PBEsol (partly with r2SCAN force constants) + T-matrix and Boltzmann transport predicts that a substitutional Bi atom in germanium (1×10²⁰ cm⁻³ of defects in the +1 charge state, neglecting phonon-carrier scattering) (remark: the same calculation in r2SCAN missed its lab check on dopants that give free carriers; the host's gap nearly or wholly closes in this functional) has a mean inverse phonon lifetime at 0.5 THz from the defect mass difference alone of 0.055 ns⁻¹, a mean inverse phonon lifetime at 1 THz from the defect mass difference alone of 1.5 ns⁻¹, a mean inverse phonon lifetime at 1.5 THz from the defect mass difference alone of 47 ns⁻¹, a mean inverse phonon lifetime at 2 THz from the defect mass difference alone of 43 ns⁻¹, a mean inverse phonon lifetime at 3 THz from the defect mass difference alone of 22 ns⁻¹ and a mean inverse phonon lifetime at 4 THz from the defect mass difference alone of 18 ns⁻¹.
PBEsol (partly with r2SCAN force constants) + T-matrix and Boltzmann transport gives a La substitutional on B in cubic boron nitride (F-43m, #216) (neutral, defect concentration 1 × 10²⁰ cm⁻³) (remark: the same calculation in r2SCAN missed its lab check; from a small supercell, whose images affect the defect strongly) a mean inverse phonon lifetime at 3 THz from the defect mass difference alone of 4.3 ns⁻¹, a mean inverse phonon lifetime at 4 THz from the defect mass difference alone of 26 ns⁻¹, a mean inverse phonon lifetime at 6 THz from the defect mass difference alone of 1000 ns⁻¹, a mean inverse phonon lifetime at 8 THz from the defect mass difference alone of 170 ns⁻¹, a mean inverse phonon lifetime at 12 THz from the defect mass difference alone of 60 ns⁻¹ and a mean inverse phonon lifetime at 16 THz from the defect mass difference alone of 59 ns⁻¹.
r2SCAN + T-matrix and Boltzmann transport gives As on Zn's site in ZnInGaO4 (R3m) (ordered model, charge +3, no free-carrier scattering, 1e20 defects/cm³) (remark: this method missed its lab check on dopants that give free carriers; the real, disordered material conducts heat much less well) a mean inverse phonon lifetime at 0.5 THz from the defect mass difference alone of 0.00011 ns⁻¹, a mean inverse phonon lifetime at 1 THz from the defect mass difference alone of 0.0019 ns⁻¹, a mean inverse phonon lifetime at 1.5 THz from the defect mass difference alone of 0.012 ns⁻¹, a mean inverse phonon lifetime at 2 THz from the defect mass difference alone of 0.053 ns⁻¹, a mean inverse phonon lifetime at 3 THz from the defect mass difference alone of 0.85 ns⁻¹ and a mean inverse phonon lifetime at 4 THz from the defect mass difference alone of 3.0 ns⁻¹.
HSE06 (partly with r2SCAN force constants) + T-matrix and Boltzmann transport gives C on P's site in zinc-blende AlP (F-43m) (charge -1, no free-carrier scattering, 1e20 defects/cm³) (remark: the same calculation in r2SCAN missed its lab check on dopants that give free carriers) a mean inverse phonon lifetime at 1 THz from the defect mass difference alone of 0.016 ns⁻¹, a mean inverse phonon lifetime at 1.5 THz from the defect mass difference alone of 0.085 ns⁻¹, a mean inverse phonon lifetime at 2 THz from the defect mass difference alone of 0.28 ns⁻¹, a mean inverse phonon lifetime at 3 THz from the defect mass difference alone of 1.8 ns⁻¹, a mean inverse phonon lifetime at 4 THz from the defect mass difference alone of 8.5 ns⁻¹ and a mean inverse phonon lifetime at 6 THz from the defect mass difference alone of 25 ns⁻¹.
PBEsol (partly with r2SCAN force constants) + T-matrix and Boltzmann transport gives Ru on Si's site in 3C-SiC (F-43m) (neutral, 1e20 defects/cm³) (remark: the same calculation in r2SCAN missed its lab check; from a small supercell, whose images affect the defect strongly) a mean inverse phonon lifetime at 2 THz from the defect mass difference alone of 0.64 ns⁻¹, a mean inverse phonon lifetime at 3 THz from the defect mass difference alone of 4.9 ns⁻¹, a mean inverse phonon lifetime at 4 THz from the defect mass difference alone of 33 ns⁻¹, a mean inverse phonon lifetime at 6 THz from the defect mass difference alone of 290 ns⁻¹, a mean inverse phonon lifetime at 8 THz from the defect mass difference alone of 80 ns⁻¹ and a mean inverse phonon lifetime at 12 THz from the defect mass difference alone of 59 ns⁻¹.
HSE06 (partly with r2SCAN force constants) + T-matrix and Boltzmann transport predicts that a Na substitutional on Ga in beta-gallium sesquioxide (C2/m, #12) (octahedral Ga site, -2 charge state, free-carrier scattering neglected, defect concentration 1×10²⁰ cm⁻³) (remark: the same calculation in r2SCAN missed its lab check on dopants that give free carriers; the longest shear waves are probably too slow) has a mean inverse phonon lifetime at 1 THz from the defect mass difference alone of 0.034 ns⁻¹.
r2SCAN + T-matrix and Boltzmann transport gives a C substitutional on Sb in aluminium antimonide (1×10²⁰ cm⁻³ of defects in the -1 charge state, neglecting phonon-carrier scattering) (remark: this method missed its lab check on dopants that give free carriers) a mean inverse phonon lifetime at 0.5 THz from the defect mass difference alone of 0.051 ns⁻¹, a mean inverse phonon lifetime at 1 THz from the defect mass difference alone of 0.81 ns⁻¹, a mean inverse phonon lifetime at 1.5 THz from the defect mass difference alone of 4.7 ns⁻¹, a mean inverse phonon lifetime at 2 THz from the defect mass difference alone of 18 ns⁻¹ and a mean inverse phonon lifetime at 3 THz from the defect mass difference alone of 78 ns⁻¹.
r2SCAN + T-matrix and Boltzmann transport gives a La substitutional on Ge in zinc-blende GeSi (ordered structure, charge state -1, off-center La resembling an interstitial–vacancy pair, free-carrier scattering neglected, defect concentration 1 × 10²⁰ cm⁻³) (remark: this method missed its lab check on dopants that give free carriers; the real, disordered material conducts heat much less well; rough, as an atom is too loosely held to be harmonic) a mean inverse phonon lifetime at 0.5 THz from the defect mass difference alone of 0.0084 ns⁻¹, a mean inverse phonon lifetime at 1 THz from the defect mass difference alone of 0.16 ns⁻¹, a mean inverse phonon lifetime at 1.5 THz from the defect mass difference alone of 1.2 ns⁻¹, a mean inverse phonon lifetime at 2 THz from the defect mass difference alone of 8.7 ns⁻¹, a mean inverse phonon lifetime at 3 THz from the defect mass difference alone of 48 ns⁻¹ and a mean inverse phonon lifetime at 4 THz from the defect mass difference alone of 25 ns⁻¹.
PBEsol (partly with r2SCAN force constants) + T-matrix and Boltzmann transport gives a Nb substitutional on Si in β-trisilicon tetranitride (1×10²⁰ cm⁻³ of defects in the +1 charge state, neglecting phonon-carrier scattering) (remark: the same calculation in r2SCAN missed its lab check on dopants that give free carriers; this method makes the pure crystal's conductivity far too high) a mean inverse phonon lifetime at 2 THz from the defect mass difference alone of 1.0 ns⁻¹, a mean inverse phonon lifetime at 3 THz from the defect mass difference alone of 8.3 ns⁻¹, a mean inverse phonon lifetime at 4 THz from the defect mass difference alone of 29 ns⁻¹, a mean inverse phonon lifetime at 6 THz from the defect mass difference alone of 140 ns⁻¹, a mean inverse phonon lifetime at 8 THz from the defect mass difference alone of 76 ns⁻¹ and a mean inverse phonon lifetime at 12 THz from the defect mass difference alone of 56 ns⁻¹.
r2SCAN + T-matrix and Boltzmann transport gives a substitutional Li atom in diamond (carbon) (Q = +1 e, N_unpaired = 2, off-site relaxation of Li, free-carrier scattering omitted, N_defect = 1 x 10^20 cm^-3) (remark: this method missed its lab check on dopants that give free carriers; leaves out scattering by the defect's spin or reorientation; rough, as an atom is too loosely held to be harmonic) a mean inverse phonon lifetime at 4 THz from the defect mass difference alone of 0.0074 ns⁻¹, a mean inverse phonon lifetime at 6 THz from the defect mass difference alone of 0.038 ns⁻¹, a mean inverse phonon lifetime at 8 THz from the defect mass difference alone of 0.12 ns⁻¹, a mean inverse phonon lifetime at 12 THz from the defect mass difference alone of 0.66 ns⁻¹, a mean inverse phonon lifetime at 16 THz from the defect mass difference alone of 2.7 ns⁻¹ and a mean inverse phonon lifetime at 24 THz from the defect mass difference alone of 14 ns⁻¹.
r2SCAN + T-matrix and Boltzmann transport predicts that a substitutional Pb atom in elemental silicon (neutral, defect concentration 1 × 10²⁰ cm⁻³) (remark: this method missed its lab check) has a mean inverse phonon lifetime at 1 THz from the defect mass difference alone of 1.5 ns⁻¹, a mean inverse phonon lifetime at 1.5 THz from the defect mass difference alone of 15 ns⁻¹, a mean inverse phonon lifetime at 2 THz from the defect mass difference alone of 200 ns⁻¹, a mean inverse phonon lifetime at 3 THz from the defect mass difference alone of 140 ns⁻¹, a mean inverse phonon lifetime at 4 THz from the defect mass difference alone of 75 ns⁻¹ and a mean inverse phonon lifetime at 6 THz from the defect mass difference alone of 75 ns⁻¹.
r2SCAN + T-matrix and Boltzmann transport gives an Ag substitutional on Ga in gallium monoarsenide (1×10²⁰ cm⁻³ of defects in the -2 charge state, neglecting phonon-carrier scattering) (remark: this method missed its lab check on dopants that give free carriers) a mean inverse phonon lifetime at 0.5 THz from the defect mass difference alone of 0.0034 ns⁻¹, a mean inverse phonon lifetime at 1 THz from the defect mass difference alone of 0.074 ns⁻¹, a mean inverse phonon lifetime at 1.5 THz from the defect mass difference alone of 0.75 ns⁻¹, a mean inverse phonon lifetime at 2 THz from the defect mass difference alone of 7.7 ns⁻¹, a mean inverse phonon lifetime at 3 THz from the defect mass difference alone of 7.3 ns⁻¹ and a mean inverse phonon lifetime at 4 THz from the defect mass difference alone of 1.5 ns⁻¹.
r2SCAN + T-matrix and Boltzmann transport predicts that a Cu substitutional on In in indium monophosphide (1×10²⁰ cm⁻³ of defects in the -2 charge state, neglecting phonon-carrier scattering) (remark: this method missed its lab check on dopants that give free carriers; the change in the bonds probably reaches beyond the atoms calculated) has a mean inverse phonon lifetime at 0.5 THz from the defect mass difference alone of 0.010 ns⁻¹, a mean inverse phonon lifetime at 1 THz from the defect mass difference alone of 0.20 ns⁻¹, a mean inverse phonon lifetime at 1.5 THz from the defect mass difference alone of 1.6 ns⁻¹, a mean inverse phonon lifetime at 2 THz from the defect mass difference alone of 11 ns⁻¹ and a mean inverse phonon lifetime at 3 THz from the defect mass difference alone of 59 ns⁻¹.
r2SCAN + T-matrix and Boltzmann transport gives a Bi substitutional on Zn in zinc monoxide (1×10²⁰ cm⁻³ of defects in the +1 charge state, neglecting phonon-carrier scattering) (remark: this method missed its lab check on dopants that give free carriers; the longest shear waves are probably too slow) a mean inverse phonon lifetime at 0.5 THz from the defect mass difference alone of 0.065 ns⁻¹ and a mean inverse phonon lifetime at 1 THz from the defect mass difference alone of 1.3 ns⁻¹.
HSE06 (partly with r2SCAN force constants) + T-matrix and Boltzmann transport gives Cu on Al's site in alpha-Al2O3 (R-3c) (neutral, 2 unpaired electrons, 1e20 defects/cm³) (remark: the same calculation in r2SCAN missed its lab check; leaves out scattering by the defect's spin or reorientation) a mean inverse phonon lifetime at 2 THz from the defect mass difference alone of 0.15 ns⁻¹, a mean inverse phonon lifetime at 3 THz from the defect mass difference alone of 0.99 ns⁻¹, a mean inverse phonon lifetime at 4 THz from the defect mass difference alone of 4.6 ns⁻¹, a mean inverse phonon lifetime at 6 THz from the defect mass difference alone of 85 ns⁻¹, a mean inverse phonon lifetime at 8 THz from the defect mass difference alone of 80 ns⁻¹ and a mean inverse phonon lifetime at 12 THz from the defect mass difference alone of 36 ns⁻¹.
r2SCAN + T-matrix and Boltzmann transport gives a Mo substitutional on Hf in monoclinic hafnium(IV) oxide (P21/c, #14) (1×10²⁰ cm⁻³ of defects in the +2 charge state, neglecting phonon-carrier scattering) (remark: this method missed its lab check on dopants that give free carriers; the host's anharmonic force constants fit less well than usual) a mean inverse phonon lifetime at 1.5 THz from the defect mass difference alone of 0.25 ns⁻¹, a mean inverse phonon lifetime at 2 THz from the defect mass difference alone of 0.83 ns⁻¹, a mean inverse phonon lifetime at 3 THz from the defect mass difference alone of 5.8 ns⁻¹, a mean inverse phonon lifetime at 4 THz from the defect mass difference alone of 23 ns⁻¹, a mean inverse phonon lifetime at 6 THz from the defect mass difference alone of 36 ns⁻¹ and a mean inverse phonon lifetime at 8 THz from the defect mass difference alone of 51 ns⁻¹.
r2SCAN + T-matrix and Boltzmann transport predicts that a Ca substitutional on Sn in rutile tin(IV) oxide (1×10²⁰ cm⁻³ of defects in the -2 charge state, neglecting phonon-carrier scattering) (remark: this method missed its lab check on dopants that give free carriers) has a mean inverse phonon lifetime at 1.5 THz from the defect mass difference alone of 0.32 ns⁻¹, a mean inverse phonon lifetime at 2 THz from the defect mass difference alone of 1.1 ns⁻¹, a mean inverse phonon lifetime at 3 THz from the defect mass difference alone of 6.2 ns⁻¹, a mean inverse phonon lifetime at 4 THz from the defect mass difference alone of 25 ns⁻¹, a mean inverse phonon lifetime at 6 THz from the defect mass difference alone of 53 ns⁻¹ and a mean inverse phonon lifetime at 8 THz from the defect mass difference alone of 40 ns⁻¹.
r2SCAN + T-matrix and Boltzmann transport predicts that a C substitutional on Al in aluminium nitride (q = -1, C relaxed off-site, no electron–phonon scattering, defect density 1e20 cm⁻³) (remark: this method missed its lab check on dopants that give free carriers) has a mean inverse phonon lifetime at 2 THz from the defect mass difference alone of 0.033 ns⁻¹, a mean inverse phonon lifetime at 3 THz from the defect mass difference alone of 0.16 ns⁻¹, a mean inverse phonon lifetime at 4 THz from the defect mass difference alone of 0.51 ns⁻¹, a mean inverse phonon lifetime at 6 THz from the defect mass difference alone of 2.7 ns⁻¹, a mean inverse phonon lifetime at 8 THz from the defect mass difference alone of 15 ns⁻¹ and a mean inverse phonon lifetime at 12 THz from the defect mass difference alone of 57 ns⁻¹.
PBEsol (partly with r2SCAN force constants) + T-matrix and Boltzmann transport predicts that a Co substitutional on B in zinc-blende boron monophosphide (charge state +1, 1 unpaired electron, free-carrier scattering neglected, defect concentration 1 × 10²⁰ cm⁻³) (remark: the same calculation in r2SCAN missed its lab check on dopants that give free carriers; leaves out scattering by the defect's spin or reorientation; rough, as its spin state depends on the k-points) has a mean inverse phonon lifetime at 1.5 THz from the defect mass difference alone of 0.10 ns⁻¹, a mean inverse phonon lifetime at 2 THz from the defect mass difference alone of 0.35 ns⁻¹, a mean inverse phonon lifetime at 3 THz from the defect mass difference alone of 2.4 ns⁻¹, a mean inverse phonon lifetime at 4 THz from the defect mass difference alone of 13 ns⁻¹, a mean inverse phonon lifetime at 6 THz from the defect mass difference alone of 170 ns⁻¹ and a mean inverse phonon lifetime at 8 THz from the defect mass difference alone of 73 ns⁻¹.
r2SCAN + T-matrix and Boltzmann transport predicts that a Sc substitutional on Mg in magnesium monoxide (1×10²⁰ cm⁻³ of defects in the +1 charge state, neglecting phonon-carrier scattering) (remark: this method missed its lab check on dopants that give free carriers) has a mean inverse phonon lifetime at 2 THz from the defect mass difference alone of 0.072 ns⁻¹, a mean inverse phonon lifetime at 3 THz from the defect mass difference alone of 0.45 ns⁻¹, a mean inverse phonon lifetime at 4 THz from the defect mass difference alone of 2.0 ns⁻¹, a mean inverse phonon lifetime at 6 THz from the defect mass difference alone of 34 ns⁻¹, a mean inverse phonon lifetime at 8 THz from the defect mass difference alone of 51 ns⁻¹ and a mean inverse phonon lifetime at 12 THz from the defect mass difference alone of 14 ns⁻¹.